Simulation summary

Ba3Ag2Zn [Pnma] was studied in r2SCAN, where its mean Bader charge on barium atoms equals 1.05 e, its mean Bader charge on silver atoms equals -1.27 e and its mean Bader charge on zinc atoms equals -0.62 e.
Ni3Cu2Ga8 [Cmmm] was studied in r2SCAN, where its mean Bader charge on nickel atoms equals -0.45 e, its mean Bader charge on copper atoms equals -0.44 e and its mean Bader charge on gallium atoms equals 0.28 e.
barium zinc orthosilicate [P63] was studied in r2SCAN, where its mean Bader charge on barium atoms equals 1.66 e, its mean Bader charge on zinc atoms equals 1.33 e, its mean Bader charge on silicon atoms equals 3.30 e and its mean Bader charge on oxygen atoms equals -1.57 e.
C28H22Cl4N2Pt [P-1] was studied in r2SCAN+rVV10, where its mean Bader charge on nitrogen atoms equals -1.33 e, its mean Bader charge on hydrogen atoms equals 0.07 e, its mean Bader charge on platinum atoms equals 1.32 e, its mean Bader charge on carbon atoms equals 0.06 e and its mean Bader charge on chlorine atoms equals -0.42 e.
Within r2SCAN, lithium metaplumbate [C2/c] is found to have a mean Bader charge on lithium atoms of 0.91 e, a mean Bader charge on lead atoms of 2.05 e and a mean Bader charge on oxygen atoms of -1.29 e.
Within r2SCAN, cesium hexafluoroantimonate [R-3m] is found to have a mean Bader charge on cesium atoms of 0.97 e, a mean Bader charge on antimony atoms of 3.40 e and a mean Bader charge on fluorine atoms of -0.73 e.
Within r2SCAN+U+rVV10, RbCu2HfCl8 [P-1] is found to have a mean Bader charge on rubidium atoms of 0.89 e, a mean Bader charge on copper atoms of 0.83 e, a mean Bader charge on hafnium atoms of 2.50 e and a mean Bader charge on chlorine atoms of -0.63 e.
TlAgZrTeSeS [P21/m] was studied in r2SCAN+rVV10, where its mean Bader charge on thallium atoms equals 0.60 e, its mean Bader charge on silver atoms equals 0.08 e, its mean Bader charge on zirconium atoms equals 2.04 e, its mean Bader charge on tellurium atoms equals -0.59 e, its mean Bader charge on selenium atoms equals -0.96 e and its mean Bader charge on sulfur atoms equals -1.17 e.